Computed values

compound  symmetry  case  method  remark  surface formation energy [J m-2]
TmCuPb (20-23) surface  No. 186  -  GGA-PBEsol  -  1.3
Li11Nb12O36 (114) surface  No. 1  -  r²SCAN  perhaps lowered by a distortion  0.8
β-Ca3Al2N4 (100) surface  -  -  r²SCAN+rVV10  may be polar  1.8
MgInGaTe4 (101) surface  No. 82  -  r²SCAN+rVV10  may be polar  0.6
LiDy2Ir2 (100) surface  No. 71  -  r²SCAN  -  1.4
NaSr2AlP3 (210) surface  No. 12  -  r²SCAN+rVV10  -  0.9
Zr5Pb3Te  P63/mcm  (0001) surface  r²SCAN  -  1.1
TaW5 (331) surface  No. 65  -  r²SCAN  -  3.7
TiNbSn (010) surface  No. 63  -  r²SCAN  -  1.1
mercury indium sulfide (HgIn2S4)  No. 227  (210) surface plane  r²SCAN+rVV10  -  0.7
Cs2NaSbCl6 double perovskite (331) surface  No. 225  -  r²SCAN+rVV10  perhaps lowered by a distortion  0.3
Sc16MgAl47 (110) surface  No. 139  -  r²SCAN  -  1.4
Sr2Pd2Sb (010) surface  No. 15  -  r²SCAN+rVV10  -  0.9
Mg2Ni3Si Laves phase (20-25) surface  -  spin-unpolarized  r²SCAN+rVV10  -  2.2
Ce3Rh4Si4  Immm  (105) surface  r²SCAN  perhaps lowered by a distortion  1.5
NbP  I41md  (103) surface  r²SCAN  -  2.3
Zr3CTe (010) surface  No. 63  -  r²SCAN  -  0.9
La6Ir2Ag (0001) surface  No. 162  -  r²SCAN  -  0.5
SrMg8Zn15S24 (-111) surface  No. 1  -  r²SCAN  -  0.5
NaSnP (0001) surface  No. 186  -  r²SCAN+rVV10  -  0.5
cubic SrMoO3  Pm-3m  (100) surface  r²SCAN  -  1.3
Sc3ZrO (100) surface  No. 123  -  r²SCAN  -  1.2
Zn8Ge4Si4SbP15 (01-2) surface  No. 1  -  r²SCAN  -  0.9
rhenium monosilicide (ReSi)  No. 198  (110) surface plane  GGA-PBEsol  -  2.7
Fe2TaGa  Fm-3m  (111) surface  r²SCAN  -  2.5
Ag2InAlTe4 (102) surface  No. 82  -  r²SCAN+rVV10  -  0.5
Be15CdSn16P32 (111) surface  No. 81  -  r²SCAN  -  1.0
Pd2B (110) surface  No. 58  -  GGA-PBEsol  -  1.6
Be15Sn16BP32 (211) surface  No. 81  -  r²SCAN  -  0.9
BaRh4As12 (100) surface  No. 204  -  r²SCAN+rVV10  -  0.9
Hf2VFeAl2  Cmcm  (001) surface  r²SCAN  -  2.1
Mg3Au6Cd (103) surface  No. 11  -  r²SCAN  -  0.9